Calculated properties

optB88-vdW//rev-vdW-DF2 gives cyclo[CCHCHCHCHCH] adsorbed on Ir(100) (remark: the same calculation in rev-vdW-DF2 missed its lab check) an E_f (vs. CH4(g), H2(g)) of 4.69 eV.